| compound | space group | system | theory | remark | result |
|---|---|---|---|---|---|
| isolated Mg adatom on Zr(0001) | - | - | r2SCAN+rVV10 | this method missed its lab check on metal adatoms; the slab's magnetism may be an artefact | E_ad, free-atom reference (negative for exothermic adsorption) -2.032 eV |
| Y,W co-doped antipolar orthorhombic Pbca Hf0.5Zr0.5O2 with 12.5% Y and 6.25% W on the cation sites | - | stress-free, one quasi-random Hf13Zr13Y4W2O64 cell | PBEsol | not checked against measurements | energy relative to the polar o-phase (Pca2_1) -5.2 meV per formula unit |
| monoclinic (P21/c) HfO2 with Be on 3.12% of the cation sites and compensating vacancies on 1.56% of the O sites | - | clamped to the polar phase's (111) plane at -2% biaxial strain, in its own lowest orientation, one quasi-random Hf31BeO63 cell | LDA | not checked against measurements; the monoclinic phase is strongly distorted | energy relative to the polar orthorhombic Pca2_1 film -4.9 meV per formula unit |
| amorphous In-Ga-O with In:Ga = 1:2 | - | In atom (bonded to 6 O at 2.09 to 2.35 Å), defect-free, quenched sample 3 | r2SCAN with semicore states | such values missed their lab check, which had only other elements; a learned potential made the glass | quadrupole coupling constant C_Q of ¹¹⁵In -167 MHz |
| in-plane diffusion of the O interstitial within the (101) twin boundary in C54 TiSi2 | - | with a the shortest axis and c the longest | r2SCAN | not checked against measurements | diffusion barrier along [010] 1.11 eV; diffusion barrier along [-101] 1.03 eV; minimum migration barrier over directions, relative to the bulk value 0.57 eV; migration barrier in the easiest direction minus the bulk's, plus the segregation energy 0.11 eV |
| isolated Sb adatom on Pd(111) | - | - | PBEsol | - | adatom–Pd bond length (shortest) at the lowest-barrier diffusion transition state 2.46 angstrom; vertical distance above the clean surface's outermost atom at the saddle of the minimum-barrier hop 1.88 angstrom; q_Bader at the saddle point of the easiest hop 0.60 e; magnitude of the Hirshfeld atomic spin population N↑ − N↓ of the adatom at the easiest hop's saddle point 0.00 Bohr magnetons |
| amorphous In-Ga oxide (In:Ga = 1:1) | - | O atom (bonded to 2 In and 1 Ga; 2.87 Å from the defect) at an O vacancy holding two H (charge +2; as one H on metal and a hydroxyl; the missing O was bonded to 3 Ga; nearest metals Ga at 1.9 Å, Ga at 2.0 Å, Ga at 2.4 Å, In at 3.3 Å and Ga at 3.3 Å) | r2SCAN | such values missed their lab check; a learned potential made the glass | ¹⁷O quadrupole coupling C_Q (eQV_zz/h) 6.21 MHz; EFG tensor asymmetry 0.25 |
| β-phase ZrF4(100) with a single added ZrF4 unit | - | ligand transfer F* + Sn(acac)2 → acac* + SnF(acac), which hands acac to the added Zr atom (originally bonded to 6 F), 1.54 nm² cell | RPBE//r2SCAN+rVV10 | not checked against measurements | overall reaction energy for the lowest-energy surface structure found, separated reactants to separated products -0.67 eV |
| tetragonal-phase HfO2 (P42/nmc) with substitutional carbon on 3.12% of the anion sublattice and 3.12% of oxygen sites left empty as compensating vacancies | - | stress-free, Hf32C2O60 cell | PBEsol | not checked against measurements; the tetragonal cell is distorted, and is tetragonal only on average | average high-frequency dielectric constant ε_∞ 5.44 |
| wurtzite ZnO | P63mc | S on O's site next to a vacancy of O, net spin 0 μB at charge +2 and 1 μB at charge +1, in a metastable form at charge +1 | r2SCAN | one charge is never the lowest (negative U) | offset ΔQ of the potential energy curve minima for charge states +2 and +1 7.24 amu^½ Å; max. atomic displacement, +2/+1 0.49 angstrom |
| monoclinic HfO2 | No. 14 | La on the Hf site complexed with an interstitial Cu atom, net spin 0 μB at charge +2 and 1 μB at charge +1, in a metastable form at charge +1 | r2SCAN + one-dimensional multiphonon theory with HSE06 coupling | the host also self-traps holes; such values missed their lab check badly, and real capture can be far faster | direct multiphonon hole capture cross-section at 300 K, charge state +1 1.5e-17 cm² |
| substitutionally Ti-doped Zn2SnO4 (P4122) (12.5% of Zn sites, 3.1×10²¹ cm⁻³) | - | periodic array of neutral dopants, site beside 6 O, at the undoped r2SCAN lattice, no spin-orbit coupling | HSE06 on r2SCAN geometries | not checked against measurements; the Fermi level is uncertain | E_F − E_CBM 1.899 eV |
| α-Al2O3 | No. 167 | interstitial Fe atom, in its lowest form at each charge | DD-r2SCAN | the spin is unsure; not checked against measurements | (+3/+2) level relative to the valence band maximum 2.71 eV; ∂(ε(+3/+2) − E_VBM)/∂P -15 meV/GPa; pressure coefficient of the energy separation from the (+3/+2) level up to the CBM 66 meV/GPa |
| bare rutile TiO2(110) | - | surface Ti atom (bonded to 5 O, and to N of the adsorbate; 1.0 Å below the adsorbate-free surface's top heavy atom) beside the adsorbed product of the step NH3 → NH2* + H* (NH3 dissociates at a bond to H), coverage 0.87 per nm² | r2SCAN on r2SCAN+rVV10 geometries | the product may have lower forms; less sure, as electrons probably drifted into a level that the hole pulls down | Bader charge on Ti in the core-hole state, including the charge of the hole 2.07 e |
| 4H-SiC(0001), with one H on each top Si atom | - | etch step (*C)3SiH + H2O2(g) → (*C)2SiH(OH) + *C(OH) (H2O2 breaking the Si-C back bond), 0.98 nm² cell | rev-vdW-DF2//r2SCAN+rVV10 | r2SCAN+rVV10 missed its lab check on barriers; a higher saddle may lie on the way; a lower path may exist; a structure isn't fully relaxed; on the hexagonally stacked one of this polytype's two terraces; other bonds change too; the saddle covers only part of the step; the saddle may be that of another motion | activation energy, E_a, relative to an intermediate 5.18 eV; saddle-point energy relative to the separated-reactant asymptote 0.75 eV; back-reaction barrier from an intermediate 5.28 eV |
| unmodified tantalum (110) | - | ordered monolayer of the thiol C6HF5S (R-SH → RS* + ½ H2, R = pentafluorophenyl), 4.35 molecules per nm², 2 per cell | optB88-vdW on rev-vdW-DF2 geometries | not checked against measurements | per-molecule reaction energy ΔE_r (from the uncoated surface and gaseous reactant, ΔE_r < 0 favorable) -3.07 eV |
| Al(C2H5)3I* → Al(C2H5)3* + I* on Al/Cu-terminated θ-CuAl2(101) | - | - | harmonic transition-state theory on rev-vdW-DF2 | this method missed its lab check on barriers; only an estimate, as no saddle converged | base-10 logarithm of the forward reaction rate constant in s⁻¹ at 200 °C 10.8; base-10 logarithm of the forward reaction rate constant in s⁻¹ at 300 °C 11.1; base-10 logarithm of the forward reaction rate constant in s⁻¹ at 400 °C 11.4; log10 of the reverse reaction rate per site in s⁻¹ at unit coverages and 300 °C 7.7 |
| hydrolysis of the Hf–O bond in the HfO2 cluster model HfF3-OHf(OH)3 by H2O in aqueous solution | - | 3 further explicit waters, in pure water, hydrolysis | LC-ωPBE-D3(BJ)/SMD//B3LYP-D4 | this method missed its lab check; the change with temperature is unreliable; the metal has fewer neighbors than in many solids, so may react far more easily than its film; the metal may hold too few waters; ωB97M-V's barriers on metals are below measured ones; forms with a further bridge, which can be much lower, were left out | log10 of the pseudo-first-order Eyring rate constant per bond in s⁻¹ at 80 °C in pure water 3.1; log10 of the pseudo-first-order Eyring rate constant per bond in s⁻¹ at 160 °C in pure water 5.0 |
| one Cu atom on free-standing monolayer 1H-TaS2 with O in place of one S of the upper face | - | where it lands from above | rev-vdW-DF2 | - | nearest-neighbour Cu–O distance 2.20 angstrom |
| atomic I adsorbed on Si-terminated tetragonal WSi2(112) precovered with 6.4 Br per nm² | - | 1.24 nm² cell | rev-vdW-DF2 | the surface itself rearranges; the layer rearranges into a higher form than its reference, and a lower one may exist; the layer has a lower arrangement that the search missed | smallest bond length between I of the adsorbate and Si of the surface 2.46 angstrom |
| AlN | P63mc | ordered alloy with B on 1 of 2 Al sites, wurtzite structure, neutral AlBN2 cell of symmetry Cm, B fills whole (0001) planes, in shear on (10-10) along [-12-10], other stresses relaxed | r2SCAN | the cell distorts with no load, and only one orientation of that was followed; B has broken a bond, so the cell is no longer wurtzite | strain normal to the shear plane at 15.8% shear strain 5.3 %; strain normal to the shear plane at 17.5% shear strain 5.7 % |
| Nb | No. 229 | Ar_Nb at the 1/2⟨111⟩ edge dislocation, Burgers vector 1/2⟨111⟩, line along ⟨112⟩, glide plane (110), one defect per 8.0 Å of line | PBEsol | - | shortest bond length of Ar at the dislocation core 2.74 angstrom; Loewdin partial charge of the argon atom at the dislocation core 0.34 e; distance r from the core center, most stable site 1.9 angstrom; Voronoi excess volume of its most favourable core site before segregation 12.2 % |
| protolytic elimination of CH3OH from Nb(CH3O)5 + HCl to form Nb(CH3O)4Cl in the gas phase | - | - | transition-state theory with Eckart tunneling on r2SCAN-D4//ωB97X-D3(BJ) | the same calculation in ωB97M-V missed its lab check on rates; overstated, as the saddle lies below the reactants | log₁₀[k_∞(100 °C)/(cm³ molec⁻¹ s⁻¹)] -10.0; log₁₀[k_∞(200 °C)/(cm³ molec⁻¹ s⁻¹)] -10.7; log₁₀[k_∞(300 °C)/(cm³ molec⁻¹ s⁻¹)] -11.2; log₁₀[k_∞(400 °C)/(cm³ molec⁻¹ s⁻¹)] -11.6 |
| a-Ga2O3 | - | Ga atom (bonded to 4 O; 2.25 Å from the defect) at interstitial H (charge -1; as a hydroxyl; nearest metals Ga at 2.3 Å, Ga at 2.5 Å, Ga at 2.7 Å, Ga at 2.8 Å and Ga at 3.0 Å) | r2SCAN | not checked against measurements; a learned potential made the glass; metals trap two of the electrons; includes a lasting rearrangement of the glass; without the cell's charged background, about 0.2 eV higher per unit of positive charge; with the core hole its sign may differ | initial-state ΔBE(Ga 1s) vs. the Ga mean in the defect-free film 0.18 eV; Ga 1s binding energy shift in the initial-state approximation, relative to the same atom without the defect 0.22 eV |
| sixfold-coordinated site on ScF3(100) | - | ligand transfer F* + AlCl(CH3)2 → Cl* + AlF(CH3)2, which hands Cl to a top Sc atom (originally bonded to 6 F), 1.62 nm² cell | r2SCAN+rVV10 | this method missed its lab check on barriers; a higher saddle may lie on the way; a lower path may exist | intrinsic activation energy (relative to the adsorbed reactant) 0.48 eV; saddle-point energy relative to the separated reactants -1.88 eV; E_TS − E_products(ads) 0.85 eV; overall barrier including desorption (largest rise from any state to a later one) 2.56 eV |
| amorphous In-Ga-Zn oxide (In:Ga:Zn = 4:1:1) | - | O atom (bonded to 3 In and 1 Zn; 2.71 Å from the defect) at an O vacancy with one H 2.9 Å away (charge -1; as H on metal; the missing O was bonded to 3 In and 1 Zn; the metals nearest to the vacant site are In at 1.9 Å, In at 2.1 Å, Zn at 2.2 Å, In at 2.2 Å and In at 3.6 Å) | LAK on r2SCAN geometries | such values missed their lab check; a learned potential made the glass; it may ionize in a larger cell; metals trap two of the electrons, and in HSE06 such forms are almost never as stable as charge +1 | ¹⁷O quadrupole coupling C_Q (eQV_zz/h) 3.96 MHz |
| NbSi2 | No. 180 | vacancy-assisted Cr migration, on Nb's site, paired with a vacancy of Nb | optB86b-vdW on r2SCAN geometries | - | μ(Cr) at the transition state 0 Bohr magnetons |
| Al3Nb | No. 139 | In on the Al site, the lowest of the inequivalent sites | r2SCAN | not checked against measurements | In impurity formation energy, referenced to bulk In and bulk Al 0.95 eV |
| TiN | No. 225 | Cu adatom on the (100) surface, unreconstructed, with the step along [010], on the vicinal (501) surface with terraces 10.5 Å wide, one Cu per 8.4 Å of step, with Cu in the terrace's middle, bonded to 1 Ti of the terrace | PBEsol | - | height relative to the unrelaxed terrace 2.44 angstrom; shortest Cu-Ti interatomic distance 2.44 angstrom |
| OH-terminated amorphous InGaZnO4 (6.9 OH nm⁻²) | - | band of the O-H stretch of hydrogen-bonded OH bonded to Ga and In (one mode per cell) at the reacting site before the step O-H* + O-SiMe2(NMe2)* → (O)2SiMe2* + HNMe2 (earlier: SiMe2(NMe2)2 binds at O-H and loses NMe2 as HNMe2), 1.2 nm² cell | rev-vdW-DF2 | such values missed their lab check in r2SCAN+rVV10; one small patch, and a learned potential made the glass | ω_harm 2365 cm^-1 |
| beta-Si3N4 | - | Ir on the Si site, charge -1, spin 1, about Cs symmetry, nucleus: Si with 4 N at 1.66 to 1.75 Å, 3.06 Å from the atom with the most spin, mean of 2 alike | HSE06 | the ground state is unsure; the isotropic part lacks core polarization | eigenvalue of A(²⁹Si) closest to zero -10.2 MHz; ²⁹Si A-tensor principal component of second-largest magnitude -11.3 MHz; largest-magnitude principal value of the ²⁹Si hyperfine tensor -13.0 MHz |
| pristine RuO2(110) | - | ordered monolayer of the carboxylic acid C9H18O2 (R-COOH → RCOO* + H*, R = octyl, H* on a surface anion), 5.1 molecules per nm², 2 per cell | rev-vdW-DF2 | this kind of calculation missed its lab check; r2SCAN+rVV10's magnetism here may be an artefact; such tilts were far too large; not every molecule is bonded to the surface; protons moved, so the layer isn't quite the equation's product; without spin, though the layer may be magnetic | average inclination of the tails to the substrate normal 29 deg |